Relaxed structures from a DFT study of these cases:
- HfCl4 adsorbed on a full inhibitor layer of imidazole (bound by imidazole → C3H3N2* + ½ H2; 4.4 per nm²) on bare Ru(0001)
- the reaction [C3H3N2]* + HfCl4 → Cl* + [C3H3N2]HfCl3* at a full inhibitor layer of imidazole (bound by imidazole → C3H3N2* + ½ H2; 4.4 per nm²) on bare Ru(0001)
- the reaction HfCl4 → HfCl3* + Cl* at a full inhibitor layer of imidazole (bound by imidazole → C3H3N2* + ½ H2; 4.4 per nm²) on bare Ru(0001)
- HfCl4 adsorbed on a full inhibitor layer of imidazole (bound by imidazole → C3H3N2* + ½ H2; 4.4 per nm²), less one molecule per cell, on bare Ru(0001)

They can include metastable forms and reference structures, such as a clean host or a free molecule. Learned potentials proposed many of the starting structures, and made any amorphous part.

A slab (C21Cl4H21HfN14Ru100), relaxed in r2SCAN+rVV10 with the first 50 atoms held:
161
Lattice="13.485 0 0 -6.7425 11.6784 0 0 0 27.5" pbc="T T F"
Ru 0 1.557 6
Ru 2.697 1.557 6
Ru 5.394 1.557 6
Ru 8.091 1.557 6
Ru 10.788 1.557 6
Ru -1.349 3.893 6
Ru 1.348 3.893 6
Ru 4.045 3.893 6
Ru 6.742 3.893 6
Ru 9.439 3.893 6
Ru -2.697 6.229 6
Ru 0 6.229 6
Ru 2.697 6.229 6
Ru 5.394 6.229 6
Ru 8.091 6.229 6
Ru -4.046 8.564 6
Ru -1.349 8.564 6
Ru 1.348 8.564 6
Ru 4.045 8.564 6
Ru 6.742 8.564 6
Ru -5.394 10.9 6
Ru -2.697 10.9 6
Ru 0 10.9 6
Ru 2.697 10.9 6
Ru 5.394 10.9 6
Ru 1.348 0.779 8.126
Ru 4.045 0.779 8.126
Ru 6.742 0.779 8.126
Ru 9.439 0.779 8.126
Ru 12.136 0.779 8.126
Ru 0 3.114 8.126
Ru 2.697 3.114 8.126
Ru 5.394 3.114 8.126
Ru 8.091 3.114 8.126
Ru 10.788 3.114 8.126
Ru -1.349 5.45 8.126
Ru 1.348 5.45 8.126
Ru 4.045 5.45 8.126
Ru 6.742 5.45 8.126
Ru 9.439 5.45 8.126
Ru -2.697 7.786 8.126
Ru 0 7.786 8.126
Ru 2.697 7.786 8.126
Ru 5.394 7.786 8.126
Ru 8.091 7.786 8.126
Ru -4.046 10.121 8.126
Ru -1.349 10.121 8.126
Ru 1.348 10.121 8.126
Ru 4.045 10.121 8.126
Ru 6.742 10.121 8.126
Ru 5.395 1.549 10.25
Ru 2.693 1.562 10.24
Ru 1.353 3.895 10.243
Ru 4.04 3.889 10.244
Ru 6.747 3.887 10.245
Ru -2.691 6.228 10.249
Ru 8.103 6.226 10.244
Ru -4.034 8.571 10.243
Ru -1.34 8.578 10.248
Ru 1.355 8.567 10.247
Ru 4.045 8.567 10.239
Ru 6.752 8.573 10.229
Ru 0.003 1.547 10.25
Ru 8.081 1.556 10.258
Ru 10.781 1.551 10.256
Ru -1.36 3.889 10.27
Ru 9.435 3.879 10.278
Ru 0.003 6.226 10.258
Ru 2.706 6.226 10.251
Ru 5.397 6.232 10.252
Ru -5.389 10.904 10.254
Ru -2.687 10.895 10.255
Ru 0.008 10.894 10.275
Ru 2.692 10.896 10.275
Ru 5.4 10.899 10.268
Ru 8.084 7.801 12.249
Ru 1.335 0.763 12.269
Ru 4.022 0.81 12.3
Ru 6.766 0.765 12.285
Ru 9.407 0.77 12.322
Ru 12.109 0.821 12.333
Ru 0.008 3.088 12.286
Ru 5.364 3.095 12.293
Ru 10.767 3.077 12.343
Ru 9.488 5.448 12.301
Ru -1.356 5.459 12.283
Ru 1.385 5.471 12.31
Ru 4.057 5.467 12.273
Ru 6.776 5.465 12.279
Ru -2.666 7.75 12.29
Ru 0.02 7.787 12.267
Ru 2.716 7.767 12.264
Ru 5.428 7.785 12.33
Ru -4.024 10.117 12.328
Ru -1.363 10.093 12.341
Ru 4.065 10.085 12.316
Ru 6.792 10.115 12.331
Ru 2.67 3.13 12.353
Ru 8.058 3.122 12.366
Ru 1.357 10.069 12.371
N 11.102 1.476 14.128
H 8.869 6.29 14.166
C 0.305 4.539 14.31
C 5.608 4.655 14.267
N -2.638 7.131 14.271
N 3.833 0.561 14.418
N 0.329 3.166 14.38
N 5.523 3.286 14.395
N 1.531 5.138 14.424
N 6.87 5.163 14.385
H 1.707 7.398 14.423
C 6.243 8.252 14.422
C 4.826 8.357 14.423
N 1.33 9.538 14.434
N 4.477 9.72 14.428
C 5.69 10.366 14.447
C -3.916 11.268 14.441
C -1.756 11.501 14.397
C 9.955 0.763 14.525
C 1.689 2.853 14.464
C 6.854 2.885 14.5
C 2.428 4.049 14.49
C 7.687 4.022 14.485
H 4.753 5.303 14.482
N 6.783 9.56 14.457
C -3.326 9.989 14.48
N -1.918 10.151 14.457
H 3.251 11.357 14.539
H 5.942 0.281 14.617
H -0.6 5.093 14.569
C 9.899 6.166 14.551
H 5.765 11.408 14.722
H 6.817 7.416 14.806
H 4.133 7.637 14.835
H -4.924 11.508 14.756
H 2.02 1.91 14.867
H 7.131 1.919 14.894
C 11.042 2.64 14.851
H -1.613 3.313 14.902
H 8.664 4.127 14.923
H -3.761 9.095 14.896
H 3.382 4.159 14.975
C 1.562 8.324 14.975
C -1.785 7.105 15.321
H -0.939 7.771 15.386
H 1.036 11.441 15.397
N 9.296 1.402 15.534
C 1.165 10.381 15.504
C 9.957 2.525 15.743
N 10.11 5.562 15.73
C -2.257 6.134 16.213
N 1.55 8.351 16.32
H 9.683 3.237 16.506
C 1.298 9.662 16.655
Cl 3.811 6.18 16.753
H -1.836 5.859 17.168
Cl 0.886 4.559 17.67
H 1.217 9.985 17.679
Hf 1.721 6.748 17.852
Cl -0.364 7.651 18.588
Cl 2.803 7.237 19.841

A slab (C21H21N14Ru100), relaxed in r2SCAN+rVV10 with the first 50 atoms held:
156
Lattice="13.485 0 0 -6.7425 11.6784 0 0 0 25" pbc="T T F"
Ru 0 1.557 6
Ru 2.697 1.557 6
Ru 5.394 1.557 6
Ru 8.091 1.557 6
Ru 10.788 1.557 6
Ru -1.349 3.893 6
Ru 1.348 3.893 6
Ru 4.045 3.893 6
Ru 6.742 3.893 6
Ru 9.439 3.893 6
Ru -2.697 6.229 6
Ru 0 6.229 6
Ru 2.697 6.229 6
Ru 5.394 6.229 6
Ru 8.091 6.229 6
Ru -4.046 8.564 6
Ru -1.349 8.564 6
Ru 1.348 8.564 6
Ru 4.045 8.564 6
Ru 6.742 8.564 6
Ru -5.394 10.9 6
Ru -2.697 10.9 6
Ru 0 10.9 6
Ru 2.697 10.9 6
Ru 5.394 10.9 6
Ru 1.348 0.779 8.126
Ru 4.045 0.779 8.126
Ru 6.742 0.779 8.126
Ru 9.439 0.779 8.126
Ru 12.136 0.779 8.126
Ru 0 3.114 8.126
Ru 2.697 3.114 8.126
Ru 5.394 3.114 8.126
Ru 8.091 3.114 8.126
Ru 10.788 3.114 8.126
Ru -1.349 5.45 8.126
Ru 1.348 5.45 8.126
Ru 4.045 5.45 8.126
Ru 6.742 5.45 8.126
Ru 9.439 5.45 8.126
Ru -2.697 7.786 8.126
Ru 0 7.786 8.126
Ru 2.697 7.786 8.126
Ru 5.394 7.786 8.126
Ru 8.091 7.786 8.126
Ru -4.046 10.121 8.126
Ru -1.349 10.121 8.126
Ru 1.348 10.121 8.126
Ru 4.045 10.121 8.126
Ru 6.742 10.121 8.126
Ru 5.397 1.549 10.248
Ru 2.693 1.55 10.241
Ru 1.343 3.89 10.228
Ru 4.046 3.893 10.247
Ru 6.749 3.888 10.249
Ru -2.694 6.232 10.245
Ru 2.712 6.224 10.242
Ru -4.043 8.573 10.246
Ru -1.349 8.575 10.244
Ru 1.361 8.57 10.235
Ru 6.748 8.571 10.231
Ru 0.003 1.554 10.258
Ru 8.089 1.555 10.257
Ru 10.786 1.553 10.256
Ru -1.356 3.891 10.277
Ru 9.438 3.882 10.271
Ru 0.008 6.218 10.258
Ru 5.392 6.224 10.27
Ru 8.093 6.223 10.254
Ru 4.047 8.563 10.257
Ru -5.39 10.903 10.258
Ru -2.691 10.891 10.252
Ru 0 10.9 10.26
Ru 2.703 10.9 10.272
Ru 5.403 10.9 10.27
Ru 0.009 7.791 12.247
Ru 1.326 0.762 12.275
Ru 4.032 0.791 12.301
Ru 6.772 0.765 12.278
Ru 9.427 0.769 12.327
Ru 12.112 0.819 12.334
Ru 0.003 3.144 12.319
Ru 2.703 3.086 12.275
Ru 5.381 3.088 12.295
Ru 10.777 3.089 12.335
Ru 1.365 5.42 12.305
Ru 6.765 5.449 12.304
Ru 9.48 5.445 12.293
Ru -1.37 5.468 12.279
Ru 4.03 5.463 12.287
Ru -2.682 7.747 12.286
Ru 2.697 7.786 12.29
Ru 5.426 7.77 12.335
Ru 8.078 7.791 12.257
Ru -4.024 10.123 12.342
Ru -1.359 10.092 12.323
Ru 1.347 10.11 12.322
Ru 4.079 10.079 12.33
Ru 6.793 10.115 12.333
Ru 8.069 3.114 12.366
H 1.453 7.314 13.781
N 11.114 1.41 14.124
N -2.553 7.036 14.233
C 5.634 4.527 14.346
H 8.918 6.289 14.32
N 1.337 9.464 14.293
N 3.861 0.515 14.432
C 1.414 2.671 14.418
N 5.648 3.155 14.414
N 0.377 3.566 14.429
C 1.013 4.816 14.447
N 6.864 5.117 14.426
C 6.367 8.239 14.419
N -1.824 10.134 14.447
C -1.704 11.492 14.383
C 7.008 2.832 14.471
C 2.654 3.364 14.452
C 7.756 4.027 14.475
N 2.372 4.734 14.478
C 1.737 8.156 14.486
C 4.946 8.241 14.453
N 4.509 9.586 14.463
N 6.821 9.575 14.463
C -3.222 9.931 14.497
C 5.672 10.303 14.475
C -3.854 11.186 14.477
H 5.987 0.3 14.593
C 10.004 0.693 14.585
H 4.726 5.084 14.576
H 3.262 11.288 14.555
H 1.233 1.629 14.656
C -3.543 6.206 14.699
H 5.686 11.349 14.734
C 11.064 2.606 14.811
H 3.601 2.974 14.795
H -1.587 3.29 14.796
H 7.005 7.431 14.759
H -4.863 11.38 14.811
H 7.347 1.887 14.871
H 8.739 4.174 14.885
H 0.498 5.673 14.859
H 4.293 7.484 14.868
H -3.622 9.011 14.888
H -0.668 7.553 15.103
C -1.559 6.947 15.165
C 1.351 10.013 15.525
N 9.371 1.341 15.596
C 10.013 2.494 15.739
H 1.158 11.058 15.704
N 1.957 7.851 15.77
N -3.238 5.615 15.854
C -1.997 6.072 16.151
C 1.731 9.014 16.42
H 9.744 3.226 16.486
H -1.479 5.775 17.05
H 1.85 9.097 17.49

A slab (C21H21N14Ru100), relaxed in r2SCAN+rVV10 with the first 50 atoms held:
156
Lattice="13.485 0 0 -6.7425 11.6784 0 0 0 25" pbc="T T F"
Ru 0 1.557 6
Ru 2.697 1.557 6
Ru 5.394 1.557 6
Ru 8.091 1.557 6
Ru 10.788 1.557 6
Ru -1.349 3.893 6
Ru 1.348 3.893 6
Ru 4.045 3.893 6
Ru 6.742 3.893 6
Ru 9.439 3.893 6
Ru -2.697 6.229 6
Ru 0 6.229 6
Ru 2.697 6.229 6
Ru 5.394 6.229 6
Ru 8.091 6.229 6
Ru -4.046 8.564 6
Ru -1.349 8.564 6
Ru 1.348 8.564 6
Ru 4.045 8.564 6
Ru 6.742 8.564 6
Ru -5.394 10.9 6
Ru -2.697 10.9 6
Ru 0 10.9 6
Ru 2.697 10.9 6
Ru 5.394 10.9 6
Ru 1.348 0.779 8.126
Ru 4.045 0.779 8.126
Ru 6.742 0.779 8.126
Ru 9.439 0.779 8.126
Ru 12.136 0.779 8.126
Ru 0 3.114 8.126
Ru 2.697 3.114 8.126
Ru 5.394 3.114 8.126
Ru 8.091 3.114 8.126
Ru 10.788 3.114 8.126
Ru -1.349 5.45 8.126
Ru 1.348 5.45 8.126
Ru 4.045 5.45 8.126
Ru 6.742 5.45 8.126
Ru 9.439 5.45 8.126
Ru -2.697 7.786 8.126
Ru 0 7.786 8.126
Ru 2.697 7.786 8.126
Ru 5.394 7.786 8.126
Ru 8.091 7.786 8.126
Ru -4.046 10.121 8.126
Ru -1.349 10.121 8.126
Ru 1.348 10.121 8.126
Ru 4.045 10.121 8.126
Ru 6.742 10.121 8.126
Ru -0.001 1.554 10.249
Ru 2.696 1.559 10.232
Ru 5.395 1.558 10.25
Ru 10.777 1.559 10.244
Ru 1.349 3.888 10.248
Ru 8.1 6.226 10.247
Ru -4.036 8.571 10.248
Ru -1.35 8.571 10.249
Ru 1.361 8.573 10.241
Ru 6.754 8.564 10.236
Ru -5.382 10.899 10.249
Ru 8.084 1.558 10.262
Ru -1.353 3.891 10.269
Ru 4.041 3.892 10.253
Ru 6.745 3.892 10.254
Ru 9.439 3.881 10.266
Ru -2.691 6.229 10.255
Ru 0.004 6.22 10.255
Ru 2.703 6.227 10.26
Ru 5.393 6.239 10.265
Ru 4.046 8.563 10.268
Ru -2.691 10.894 10.251
Ru -0.001 10.902 10.258
Ru 2.695 10.895 10.272
Ru 5.391 10.894 10.259
Ru 1.344 0.77 12.257
Ru 4.031 0.808 12.298
Ru 6.76 0.769 12.281
Ru 9.395 0.789 12.32
Ru 12.148 0.773 12.27
Ru -0.016 3.08 12.3
Ru 2.674 3.119 12.342
Ru 5.368 3.103 12.304
Ru 10.789 3.053 12.337
Ru 1.384 5.431 12.315
Ru 9.476 5.433 12.278
Ru -1.376 5.452 12.292
Ru 4.055 5.473 12.281
Ru 6.771 5.479 12.299
Ru -2.682 7.726 12.308
Ru 0.004 7.788 12.254
Ru 2.686 7.785 12.316
Ru 8.097 7.784 12.262
Ru -4.015 10.118 12.338
Ru -1.361 10.094 12.321
Ru 1.338 10.108 12.326
Ru 4.062 10.106 12.327
Ru 6.804 10.127 12.306
Ru 8.049 3.133 12.371
Ru 5.427 7.807 12.358
H 1.367 7.31 13.917
H 10.047 0.316 14.121
N 10.749 2.39 14.329
C 5.634 4.652 14.307
N -2.588 7.084 14.288
N 1.355 9.482 14.292
N 3.885 0.551 14.419
N 0.227 3.106 14.418
N 5.583 3.282 14.416
C 0.304 4.478 14.359
N 1.567 4.992 14.428
N 6.883 5.195 14.417
H 8.853 6.414 14.434
N 4.452 9.755 14.434
N 6.761 9.853 14.437
N -1.825 10.159 14.442
C 5.571 10.53 14.386
C -1.688 11.513 14.375
C 1.563 2.706 14.453
C 6.929 2.91 14.506
C 2.397 3.846 14.47
C 7.732 4.07 14.497
H 4.752 5.269 14.511
C 1.796 8.176 14.486
C 4.959 8.431 14.479
C 6.373 8.503 14.458
C -3.227 9.971 14.488
C -3.842 11.235 14.459
H 6.01 0.306 14.589
C 9.918 1.322 14.599
H -0.558 5.098 14.6
H 5.536 11.596 14.615
H 1.831 1.726 14.809
H 7.061 7.739 14.804
H -4.857 11.438 14.774
H 7.222 1.951 14.906
H 3.373 3.875 14.928
H 8.716 4.175 14.931
C -3.661 6.5 14.919
H 4.345 7.663 14.925
H -3.637 9.065 14.905
H -0.665 7.624 15.087
C -1.622 7.159 15.262
C 10.747 3.125 15.469
C 1.494 10.082 15.481
H -2.211 4.058 15.561
H 1.334 11.138 15.638
N 9.412 1.35 15.837
N 2.158 7.942 15.762
N -3.443 6.207 16.188
C 9.931 2.478 16.385
C -2.157 6.617 16.412
C 1.985 9.123 16.376
H 9.696 2.781 17.395
H -1.691 6.521 17.381
H 2.221 9.261 17.421

A slab (C21Cl4H21HfN14Ru100), relaxed in r2SCAN+rVV10 with the first 50 atoms held:
161
Lattice="13.485 0 0 -6.7425 11.6784 0 0 0 27.5" pbc="T T F"
Ru 0 1.557 6
Ru 2.697 1.557 6
Ru 5.394 1.557 6
Ru 8.091 1.557 6
Ru 10.788 1.557 6
Ru -1.349 3.893 6
Ru 1.348 3.893 6
Ru 4.045 3.893 6
Ru 6.742 3.893 6
Ru 9.439 3.893 6
Ru -2.697 6.229 6
Ru 0 6.229 6
Ru 2.697 6.229 6
Ru 5.394 6.229 6
Ru 8.091 6.229 6
Ru -4.046 8.564 6
Ru -1.349 8.564 6
Ru 1.348 8.564 6
Ru 4.045 8.564 6
Ru 6.742 8.564 6
Ru -5.394 10.9 6
Ru -2.697 10.9 6
Ru 0 10.9 6
Ru 2.697 10.9 6
Ru 5.394 10.9 6
Ru 1.348 0.779 8.126
Ru 4.045 0.779 8.126
Ru 6.742 0.779 8.126
Ru 9.439 0.779 8.126
Ru 12.136 0.779 8.126
Ru 0 3.114 8.126
Ru 2.697 3.114 8.126
Ru 5.394 3.114 8.126
Ru 8.091 3.114 8.126
Ru 10.788 3.114 8.126
Ru -1.349 5.45 8.126
Ru 1.348 5.45 8.126
Ru 4.045 5.45 8.126
Ru 6.742 5.45 8.126
Ru 9.439 5.45 8.126
Ru -2.697 7.786 8.126
Ru 0 7.786 8.126
Ru 2.697 7.786 8.126
Ru 5.394 7.786 8.126
Ru 8.091 7.786 8.126
Ru -4.046 10.121 8.126
Ru -1.349 10.121 8.126
Ru 1.348 10.121 8.126
Ru 4.045 10.121 8.126
Ru 6.742 10.121 8.126
Ru -0.001 1.559 10.214
Ru 2.704 1.561 10.243
Ru 5.401 1.559 10.248
Ru -1.345 8.565 10.247
Ru 6.745 8.558 10.24
Ru -5.378 10.891 10.248
Ru 8.1 1.556 10.264
Ru 10.769 1.552 10.254
Ru -1.356 3.894 10.26
Ru 1.346 3.912 10.259
Ru 4.049 3.902 10.25
Ru 6.751 3.892 10.254
Ru 9.438 3.882 10.266
Ru -2.689 6.224 10.251
Ru 0.008 6.226 10.258
Ru 2.693 6.228 10.278
Ru 5.397 6.233 10.26
Ru 8.104 6.231 10.25
Ru -4.041 8.582 10.259
Ru 1.352 8.565 10.252
Ru 4.035 8.567 10.265
Ru -2.692 10.891 10.256
Ru -0.001 10.896 10.255
Ru 2.691 10.905 10.257
Ru 5.379 10.889 10.256
Ru 1.323 0.789 12.248
Ru 4.041 0.826 12.289
Ru 6.785 0.765 12.28
Ru 9.443 0.758 12.297
Ru 12.143 0.79 12.269
Ru -0.006 3.097 12.26
Ru 2.692 3.119 12.29
Ru 5.401 3.105 12.306
Ru -1.335 5.444 12.277
Ru 9.472 5.439 12.267
Ru 4.052 5.477 12.279
Ru 6.774 5.486 12.3
Ru -2.693 7.73 12.312
Ru -0.005 7.763 12.268
Ru 2.671 7.776 12.317
Ru 5.397 7.779 12.319
Ru 8.1 7.804 12.279
Ru -1.348 10.08 12.322
Ru 1.365 10.121 12.337
Ru 4.065 10.12 12.34
Ru 6.763 10.113 12.281
Ru 8.073 3.109 12.389
Ru 10.766 3.084 12.379
Ru 1.356 5.412 12.397
Ru -4.017 10.125 12.36
N 5.082 9.433 14.096
Cl 0.055 1.565 14.152
H 3.422 3.618 14.226
C 5.678 4.595 14.318
N -2.792 7.349 14.335
H 1.397 7.569 14.316
N 1.626 9.731 14.349
C -1.598 11.616 14.314
N 4.011 0.715 14.417
N 5.715 3.229 14.417
N 6.891 5.215 14.409
N -1.809 10.273 14.409
H 6.136 0.356 14.506
C 7.094 2.94 14.503
N 10.851 3.095 14.519
C 7.809 4.157 14.492
N 1.538 4.74 14.454
H 4.762 5.152 14.536
H 8.595 6.882 14.502
C 6.296 10.034 14.455
C -3.217 10.163 14.518
C -3.751 11.459 14.524
C 5.185 8.133 14.579
C 2.442 3.714 14.704
H -2.675 5.226 14.68
H 6.281 11.089 14.684
H 4.288 7.563 14.776
C 1.856 8.445 14.789
H 2.009 0.072 14.855
H 8.785 4.345 14.911
H 7.422 2.014 14.951
C -3.947 7.057 15.011
H -3.69 9.308 14.969
H -0.83 7.782 15.097
C 10.953 4.291 15.188
N 7.078 9.204 15.223
H 11.091 1.096 15.255
C -1.841 7.477 15.317
C 6.416 8.07 15.306
C 2.101 10.519 15.347
H 2.088 11.597 15.273
C 11.088 2.157 15.449
C 0.626 4.638 15.42
H -0.228 5.288 15.499
C 2.055 3.055 15.839
H 6.794 7.225 15.862
N 2.416 8.391 15.996
N 0.89 3.629 16.297
N -3.8 7.002 16.321
H 2.546 2.247 16.353
C 2.578 9.688 16.353
C -2.251 4.048 16.498
C -2.473 7.272 16.525
N 11.361 2.683 16.66
H -2.16 4.735 17.322
H 3.014 9.968 17.301
Cl 13.003 0.162 17.478
H -2.052 7.325 17.518
Hf -0.232 2.462 17.847
Cl 1.826 2.216 18.976
Cl -1.327 3.451 19.639

A slab (C21Cl4H21HfN14Ru100), relaxed in r2SCAN+rVV10 with the first 50 atoms held:
161
Lattice="13.485 0 0 -6.7425 11.6784 0 0 0 27.5" pbc="T T F"
Ru 0 1.557 6
Ru 2.697 1.557 6
Ru 5.394 1.557 6
Ru 8.091 1.557 6
Ru 10.788 1.557 6
Ru -1.349 3.893 6
Ru 1.348 3.893 6
Ru 4.045 3.893 6
Ru 6.742 3.893 6
Ru 9.439 3.893 6
Ru -2.697 6.229 6
Ru 0 6.229 6
Ru 2.697 6.229 6
Ru 5.394 6.229 6
Ru 8.091 6.229 6
Ru -4.046 8.564 6
Ru -1.349 8.564 6
Ru 1.348 8.564 6
Ru 4.045 8.564 6
Ru 6.742 8.564 6
Ru -5.394 10.9 6
Ru -2.697 10.9 6
Ru 0 10.9 6
Ru 2.697 10.9 6
Ru 5.394 10.9 6
Ru 1.348 0.779 8.126
Ru 4.045 0.779 8.126
Ru 6.742 0.779 8.126
Ru 9.439 0.779 8.126
Ru 12.136 0.779 8.126
Ru 0 3.114 8.126
Ru 2.697 3.114 8.126
Ru 5.394 3.114 8.126
Ru 8.091 3.114 8.126
Ru 10.788 3.114 8.126
Ru -1.349 5.45 8.126
Ru 1.348 5.45 8.126
Ru 4.045 5.45 8.126
Ru 6.742 5.45 8.126
Ru 9.439 5.45 8.126
Ru -2.697 7.786 8.126
Ru 0 7.786 8.126
Ru 2.697 7.786 8.126
Ru 5.394 7.786 8.126
Ru 8.091 7.786 8.126
Ru -4.046 10.121 8.126
Ru -1.349 10.121 8.126
Ru 1.348 10.121 8.126
Ru 4.045 10.121 8.126
Ru 6.742 10.121 8.126
Ru 8.095 1.561 10.224
Ru 10.802 1.564 10.247
Ru 1.344 3.883 10.217
Ru -0.014 6.224 10.236
Ru -1.361 8.559 10.25
Ru 1.362 8.568 10.23
Ru -2.686 10.892 10.245
Ru -0.005 10.898 10.235
Ru 2.713 10.904 10.236
Ru 2.7 1.541 10.256
Ru 0.006 1.557 10.256
Ru 5.379 1.556 10.261
Ru -1.351 3.889 10.274
Ru 4.061 3.904 10.257
Ru 6.746 3.902 10.266
Ru 9.434 3.906 10.261
Ru -2.707 6.234 10.261
Ru 2.719 6.236 10.25
Ru 5.397 6.219 10.289
Ru 8.082 6.233 10.265
Ru -4.051 8.566 10.267
Ru 4.043 8.562 10.259
Ru 6.741 8.554 10.254
Ru -5.394 10.892 10.266
Ru 5.394 10.895 10.254
Ru 1.333 5.439 12.231
Ru 4.025 0.737 12.331
Ru 1.338 0.769 12.278
Ru 6.762 0.784 12.272
Ru 9.42 0.776 12.254
Ru 12.16 0.812 12.317
Ru 2.747 3.067 12.275
Ru 5.408 3.093 12.286
Ru 8.1 3.077 12.285
Ru 10.795 3.115 12.34
Ru 4.012 5.43 12.347
Ru -1.383 5.453 12.288
Ru 9.447 5.451 12.287
Ru -2.703 7.749 12.34
Ru 5.384 7.75 12.311
Ru 0.033 7.783 12.274
Ru 2.628 7.796 12.331
Ru 8.088 7.775 12.299
Ru -4.032 10.141 12.322
Ru -1.329 10.107 12.301
Ru 1.376 10.137 12.275
Ru 4.081 10.101 12.324
Ru 6.756 10.123 12.305
Ru 0.019 3.154 12.352
Ru 6.761 5.408 12.382
H 11.1 0.446 14.07
N 5.083 9.488 14.115
Cl 8.093 1.477 14.235
N 2.753 4.533 14.243
H 0.201 7.989 14.162
C 1.393 4.906 14.285
C 1.32 8.224 14.28
N 1.596 9.605 14.255
H -3.875 10.213 14.256
N -1.696 10.474 14.345
C -3.017 10.956 14.318
N 11.035 2.58 14.353
C 2.754 3.16 14.42
N 0.552 3.773 14.426
N 6.852 4.863 14.438
N -2.689 7.345 14.369
C 11.652 1.339 14.469
C 1.395 2.714 14.493
H -0.929 6.079 14.482
C 5.142 8.152 14.527
C 6.297 10.035 14.524
H 4.937 3.978 14.658
H 4.23 7.586 14.677
H 1.025 1.738 14.794
H 3.618 2.639 14.796
H 6.363 11.091 14.755
H 1.179 5.802 14.867
C 5.958 4.043 14.998
C -1.77 6.533 15.003
H 8.83 5.438 15.075
C 6.375 8.004 15.222
H -4.374 8.4 15.197
N 7.06 9.136 15.219
C -1.059 11.207 15.241
C 3.661 0.291 15.28
C 7.955 4.834 15.266
C -3.52 7.76 15.369
C 2.257 9.876 15.379
C 11.275 3.203 15.509
N 1.764 7.674 15.468
H -0.011 11.101 15.454
H 2.675 10.849 15.594
H 2.794 0.795 15.669
N 12.252 1.182 15.678
H 10.98 4.224 15.686
H 6.744 7.116 15.715
N 4.894 0.452 15.855
N 6.422 3.477 16.14
C 2.339 8.678 16.121
C 12.016 2.33 16.322
C 7.695 3.995 16.31
C -2.084 6.515 16.343
N -3.186 7.289 16.561
H -1.565 6.016 17.148
H 2.807 8.538 17.085
H 8.306 3.736 17.159
H -1.107 2.507 17.325
Hf 5.604 1.992 17.45
Cl 3.291 2.295 17.765
Cl 7.226 0.348 17.904
Cl 6.153 3.214 19.37
